Calculated properties

gas-phase dissociative ionization e⁻ + GeMe3(NHtBu) → GeMe2(NHtBu) + CH3⁺ + 2 e⁻
functional: r²SCAN-D4//ωB97X-D3(BJ)
remark: not checked against measurements
thermochemical threshold energy at 0 K: 13.13 eV

the gas-phase dissociative electron attachment e⁻ + HfFCl → HfCl⁻ + F
functional: CCSD(T)//ωB97X-D3(BJ)
remark: not checked against measurements; spin-contaminated
thermochemical threshold energy at 0 K: 6.42 eV

dissociative ionization of gas-phase GeOBr$_{2}$ by electron impact to give GeBr$_{2}$⁺ + O + 2e⁻
functional: r²SCAN-D4//ωB97X-D3(BJ)
remark: not checked against measurements
thermochemical threshold energy at 0 K: 13.03 eV

gas-phase dissociative electron attachment e⁻ + RhCp(C2H4)(CO) → Rh(C2H4)(CO) + Cp⁻
functional: ωB97M-V//ωB97X-D3(BJ)
remark: not checked against measurements
thermochemical threshold energy at 0 K: 1.73 eV